## bilayer of a-HfO2 on top of a-InGa3Zn2O8, O vacancy with 2 N in place of 2 O beside it (charge 0; 0.2 Å into the amorphous InGa3Zn2O8 from the interface; nearest its centre are N at 1.2 Å, Ga at 1.2 Å and Hf at 1.8 Å) in a stack
PBEsol on HSE06 geometries results
remark: atoms' shifts narrowly missed their lab check; one small model of the interface; includes a wider rearrangement of the stack; atoms move off their sites
initial-state contribution to the defect-induced O 1s binding-energy shift of an atom 4.6 Å from the defect's center: -0.31 eV

## interstitially incorporated Co in amorphous GeO2, in charge state +3, E_F = (E_VBM + E_CBM)/2, averaged over the most favourable site per cell
HSE06 on r2SCAN geometries results
remark: not checked against measurements; a learned potential made the glass
solution energy referenced to the isolated Co atom: -1.68 eV

## near-interface V_N, Si3N4 on the polar faces of Al0.25Ga0.75N, 1.5 Å inside a-Si3N4, from interface 1, the metal face (0001) of Al0.25Ga0.75N against Si3N4, site with 1 Ga + 2 Si neighbours
DFT-HSE06 results
remark: one site in one model; the defect moves or rebonds away from this site; not converged with the cell's size; this method missed its lab check
U_eff (q = 0): -0.55 eV

## CH3CCCCH2* → CH3CC* + CH2C* on the (110) face of RhAl, Al/Rh-terminated, with 4.9 AlCl nm⁻² preadsorbed, supercell area of 1.01 nm²
harmonic transition-state theory on optB88-vdW//rev-vdW-DF2 results
remark: the same calculation in rev-vdW-DF2 missed its lab check on clean surfaces' barriers
log10 of the reverse rate coefficient in s⁻¹ per surface site at 300 °C, for unit coverages of the reacting species: 3.1

## ordered Hf0.5Zr0.5O2 (Pc), N–N defect pair (NO–NO), polar orthorhombic phase, Hf and Zr in alternate (001) planes, charge -1, spin 1/2, on the O site with 2 Hf and 1 Zr at a mean 2.11 Å and the O site with 2 Hf and 2 Zr at a mean 2.19 Å, about C1 symmetry, nucleus: Hf with 1 N at 2.10 Å and 6 O at 2.11 to 2.25 Å, 2.1 Å from the atom with the most spin
DD-PBE0 on HSE06 geometries results
remark: this charge is never the stable one; the isotropic part lacks core polarization
isotropic component of the ¹⁷⁷Hf hyperfine tensor: -25.1 MHz
¹⁷⁷Hf anisotropic hyperfine parameter b (A∥ = a + 2b): 0.71 MHz

## amorphous InGaZnO4 of low density (4.75 g/cm³), O atom (neighbours Ga at 1.83 Å (which has 4 O), Zn at 1.98 Å (4 O), In at 2.09 Å (5 O)), defect-free, quenched sample 7, 1 eV broadening, energy scale calibrated to ZnO's measured peak
r2SCAN with half a core hole results
remark: such values missed their lab check; a learned potential made the glass
O K-edge XANES onset energy at σ = 0.25 Mb: 531.47 eV
E_centroid (O K-edge XAS, 528–548 eV): 538.85 eV
location of the 1st of 4 maxima in the O K-edge absorption cross-section: 533.5 eV
O K-edge NEXAFS peak energy (2nd peak out of 4): 536.2 eV
position of the 3rd of 4 oxygen K-edge X-ray absorption peaks: 538.9 eV
energy of the 4th of 4 peaks in the oxygen K-edge X-ray absorption spectrum: 546.1 eV

## amorphous phase of In-Ga-Zn-O with 10:1:1 cation stoichiometry, O atom (bonded to 4 In at 2.07 to 2.24 Å), melt-quench model no. 7, without defects
LAK on r2SCAN geometries results
remark: such values missed their lab check; a learned potential made the glass
¹⁷O quadrupole coupling C_Q (eQV_zz/h): 2.11 MHz

## isolated slab of 5 cation layers cleaved from bulk Fm-3m fluorite CeO2 parallel to (111), 3 O per face in a 51 Å² surface unit cell, each replaced with 2 F
r2SCAN+rVV10 results
remark: not checked against measurements
surface stress along the 7.67 Å cell edge (tensile positive): -0.18 N/m
surface stress component perpendicular to the 7.67 Å axis (positive in tension): -0.20 N/m
magnitude of the surface stress f_xy (x along the 7.67 Å cell edge): 0.02 N/m

## H interstitial in amorphous In-Sn-Zn-O (In:Sn:Zn = 3:1:2), q = -1, d(H–Sn) = 1.75 Å, d(H–Zn) = 2.03 Å, d_min(H···O) = 2.44 Å
DFT-r2SCAN results
remark: a learned potential made the glass; this method's wavenumbers just missed their lab check
ω_max of H (harmonic): 1777 cm⁻¹
H Bader charge: -0.41 e

## gas-phase protolysis Hf(N(CH3)2)3Cp + CH3OH → Hf(N(CH3)2)2(CH3O)Cp + HN(CH3)2
PBE0-D3(BJ)//ωB97X-D3(BJ) results
remark: the same calculation in ωB97M-V missed its lab check on transition metals' reaction enthalpies
enthalpy change from reactants to products at 298 K: -69.4 kJ mol⁻¹

## Be-doped BAs (F-43m, 3.12% of B sites substituted, 1.1×10²¹ cm⁻³), neutral dopants in a periodic supercell, undoped r2SCAN lattice parameters, without SOC
HSE06 on r2SCAN geometries results
remark: not checked against measurements
Fermi level position below the VBM in a rigid-band model of the undoped host with the same number of holes: 0.385 eV
N(E_F) of the undoped host with rigid bands at the same hole concentration: 4.7e+21 per eV per cm³

## HfF4(100) surface, ligand transfer F* + SiI4 → I* + SiFI3, which hands I to a top Hf atom (originally bonded to 6 F), 1.52 nm² supercell
RPBE//r2SCAN+rVV10 results
remark: r2SCAN+rVV10 missed its lab check on barriers
activation energy E_a, referenced to the adsorbed state: 1.47 eV
transition-state energy relative to the separated reactants: 1.97 eV
reverse activation barrier relative to the adsorbed products: 1.11 eV